{"compound": "cubic Y2O3", "space_group": "Ia-3", "system": "H interstitial (H_i), net spin moment: 0 μB for charge +1, 1 μB for charge 0", "method": "DD-r2SCAN + one-dimensional multiphonon theory with HSE06 coupling", "remark": "one charge is never the lowest (negative U); from an extrapolated curve; near or past the s-wave limit, so it only shows fast capture; such values missed their lab check badly, and real capture can be far faster", "direct nonradiative multiphonon electron capture cross section at room temperature, initial charge state +1 [cm²]": 7.7e-13}